- ordered Ta0.75Nb0.25Bi in C2: PBE N(E) within ~0.4 eV of EF 0.371 states/eV per atom, NbBi–TaBi mixing energy (I41md endmembers as reference) -1.999 meV/atom
- BiHgCa in F-43m, neutral O_i, 24-atom cell: PBE N(E) within ~0.4 eV of EF 0.451 states/eV per atom
- SnWTe4 in Imma: r²SCAN N(E) within ~0.4 eV of EF 0.476 states/eV per atom
- TaSiC2 in P3m1, B substituting for Si, 11.1% B: optB88-vdW N(E) within ~0.4 eV of EF 0.414 states/eV per atom
- Sn5CdO6 in Pmm2: RPBE+D3 (remark: doubtful) N(E) within ~0.4 eV of EF 0.125 states/eV per atom
- HfTi2CN2 in Immm: r²SCAN N(E) within ~0.4 eV of EF 0.321 states/eV per atom
- Ta3HfC4 in Pm-3m, neutral Hf_Ta, 32-atom cell: PBE (remark: doubtful) N(E) within ~0.4 eV of EF 0.300 states/eV per atom
- Ga2In2AsSb3 in R3m: PBE N(E) within ~0.4 eV of EF 0.094 states/eV per atom
- ordered Hf0.5Ti0.5C in R-3m, neutral Ti_Hf, 28-atom cell: r²SCAN+rVV10 N(E) within ~0.4 eV of EF 0.137 states/eV per atom
- Al3Mg5 in Amm2, Cd_Al (site 2 of 3), 1 in 24: PBE N(E) within ~0.4 eV of EF 0.428 states/eV per atom
- manganese bismuth in P63/mmc, Sb_Bi, 6.25% Sb: LDA (remark: doubtful) N(E) within ~0.4 eV of EF 0.918 states/eV per atom, spin polarisation in the vicinity of the Fermi level -33.60 %
- IrCo2RuSi8 in Cmmm: revPBE N(E) within ~0.4 eV of EF 0.382 states/eV per atom
- distorted 1T-niobium ditelluride: r²SCAN N(E) within ~0.4 eV of EF 0.360 states/eV per atom
- TaMoO4 in P-6m2, Sb substituting for Mo, 1 in 4: r²SCAN+rVV10 (remark: doubtful) N(E) within ~0.4 eV of EF 0.444 states/eV per atom
- LuSi2 in P6/mmm, neutral Lu vacancy, 36-atom cell: PBE+D3 N(E) within ~0.4 eV of EF 0.468 states/eV per atom
- cupric oxide in F-43m, N_O, 25% N: r²SCAN+rVV10 N(E) within ~0.4 eV of EF 0.745 states/eV per atom
- NbTiCN in I-4m2: rev-vdW-DF2 N(E) within ~0.4 eV of EF 0.347 states/eV per atom
- NiSbS in P213: PBE N(E) within ~0.4 eV of EF 0.463 states/eV per atom
- Mo4O2Se3Te3 in Pm: r²SCAN N(E) within ~0.4 eV of EF 0.296 states/eV per atom
- Mo2WNbS8 in P1, neutral H_i, 24-atom cell: PBE+D3(BJ) (remark: doubtful) N(E) within ~0.4 eV of EF 0.139 states/eV per atom
- In in I4/mmm, Ge substituting for In, 1 in 27: LDA N(E) within ~0.4 eV of EF 0.397 states/eV per atom
- ordered Zr0.5Ti0.5Si2 in P21/m: r²SCAN+rVV10 N(E) within ~0.4 eV of EF 0.256 states/eV per atom
- TlIn in R-3m, Cd substituting for Tl, 25% Cd: r²SCAN N(E) within ~0.4 eV of EF 0.433 states/eV per atom
- Cr3Ag2S6Te in P-62m: PBEsol N(E) within ~0.4 eV of EF 0.488 states/eV per atom, spin polarisation in the vicinity of the Fermi level 69.21 %, maximum site-projected spin moment 0.676 μB
- ordered W0.75Mo0.25 in Cmmm, neutral v_Mo, 36-atom cell: PBE N(E) within ~0.4 eV of EF 0.533 states/eV per atom
- ordered W0.25Mo0.75N in P-6m2, neutral B_i, 32-atom cell: vdW-DF N(E) within ~0.4 eV of EF 0.437 states/eV per atom
- WNbS4 in R3m, neutral S_W, 24-atom cell: PBE+D3(BJ) N(E) within ~0.4 eV of EF 0.517 states/eV per atom
- fcc titanium: PBE N(E) within ~0.4 eV of EF 1.704 states/eV per atom
- CuTi2S4 in I41/amd, Ga substituting for Cu, 1 in 4: GFN1-xTB (tight binding) N(E) within ~0.4 eV of EF 1.178 states/eV per atom
- SnReS4 in P-6m2, Sb substituting for S (next to 3 Re), 1 in 16: r²SCAN+rVV10 N(E) within ~0.4 eV of EF 0.308 states/eV per atom
- NiSi2 in Fm-3m, neutral Si-on-Ni antisite, 24-atom cell: AM05 N(E) within ~0.4 eV of EF 0.283 states/eV per atom
- ordered Pt2Ge0.25Si0.75 in Pm: revTPSS N(E) within ~0.4 eV of EF 0.181 states/eV per atom